Q: What does r²SCANh give for tetragonal As1 Mn1 Na1 (P4/nmm)?
A: The net moment is 0.00 μB per atom.

Q: What does PBE give for CrNi7C (F-43m)?
A: The density is 8.17 g/cm³, the energy above competing phases is 95 meV/atom, the cohesive energy is 4.96 eV/atom and the states at Fermi level is 1.03 per eV per atom.

Task: estimate the r2SCAN result for tetragonal Ga3 Sc5 (I4/mcm) (without spin polarization).
Answer: density 4.45 g/cm³, cohesive energy 4.18 eV/atom and states at Fermi level 0.68 per eV per atom

Q: What does optB86b-vdW give for monoclinic Ac1 Cl2 F1 (P2_1/m)?
A: The calculated band gap is 5.27 eV.

Q: What does r2SCAN give for NbI4 (Cc)?
A: The energy of formation is -0.54 eV per atom.
In experiments on NbI4 (Cmc21), the formation enthalpy is -0.539 eV/atom.

Q: What does r2SCAN give for monoclinic Ba1 N3 Np1 Zn1 (P2_1/m)?
A: The shear modulus is 47.2 GPa and the Young's modulus is 121 GPa.

Q: What does r2SCAN give for hexagonal Be1 Ni3 Si2 V3 (P-62m)?
A: The net moment is 0.12 μB per atom.

Task: estimate the PBEsol result for KLaVO4 (P4/nmm).
Answer: width of the frontier d band 2.04 eV, strongest hopping in the frontier d bands 0.243 eV, dimensions in which the strong hoppings join the ions 2 and spread of the frontier d orbitals' levels 0.21 eV

Q: What does HSE06+D3 give for rhombohedral As2 Cu3 K1 (R-3m)?
A: The density is 5.68 g/cm³ and the energy above competing phases is 141 meV/atom.

Task: estimate the GW (G0W0 from r²SCAN) result for rhombohedral Ca3 N2 (R-3c).
Answer: calculated band gap 1.86 eV
In experiments on Ca3 N2 (α, anti-bixbyite, Ia-3), the band gap is 1.55 eV.

Q: What does r²SCAN+U give for tetragonal Co3 Ge1 K3 O8 (P-4) (remark: the magnetic order is undecided)?
A: The net moment is 0.27 μB per atom.

Task: estimate the r2SCAN result for HfCoZnAl4 (P4/mmm).
Answer: energy of formation -0.43 eV per atom

Task: estimate the HSE06 result for orthorhombic Cs1 Rb1 Se2 (Imm2).
Answer: calculated band gap 2.25 eV

Q: What does r²SCAN+rVV10 give for SnTaO2F3 (P-1)?
A: The net moment is 0.00 μB per atom.

Q: What does r2SCAN give for rhombohedral N3 Ni16 (R-3m)?
A: The net moment is 0.35 μB per atom.

Task: estimate the r2SCAN result for trigonal F1 Li5 O2 (P3m1).
Answer: net moment 0.00 μB per atom

Task: estimate the r²SCAN+U fit to orders, Monte Carlo result for monoclinic F12 Fe3 Li4 (C2) (transition: Curie).
Answer: Curie temperature by the fit to orders 71 K

Task: estimate the r²SCAN+U result for rhombohedral F6 Ga1 Mo1 V1 (R3m).
Answer: net moment 0.00 μB per atom

Q: What does r²SCAN+U give for trigonal F3 Mn1 (P312) (remark: the magnetic order is undecided)?
A: The largest atomic moment is 4.26 μB, the magnetisation is 0.78 T and the lead of parallel spins over the best other order is 0.0 meV per magnetic atom.
Experiment gives F3 Mn1 (monoclinic, C2/c) an ordered moment of 4 μB (for Mn, neutron diffraction).

Task: estimate the r2SCAN result for tetragonal Ac1 As2 Mn1 (P4/nmm).
Answer: net moment 0.00 μB per atom

Q: What does r²SCAN+U fit to orders give for Fe2TiO5 (P-1) (transition: Curie)?
A: The Curie-Weiss temperature by the fit to orders is -478 K.

Task: estimate the PBEsol+DMFT at 600 K with a fixed double counting, paramagnetic result for ScMnSb (P-62m) (double counting: fixed, kelvin: 600).
Answer: paramagnet's gap by DMFT 0.0 eV, paramagnet's largest lasting local moment along one axis by DMFT 3.2 μB and largest instantaneous local moment along one axis by DMFT 3.40 μB

Task: estimate the the RPA on the volume (on PBEsol's orbitals) result for rhombohedral Li3 Rb3 Sb2 (R-3m).
Answer: volume by the RPA 35.22 Å³ per atom

Q: What does PBE linear response give for monoclinic As2 Ca1 Mn1 (P2_1/m) (transition: Néel)?
A: The Curie-Weiss temperature by linear response is -3233 K.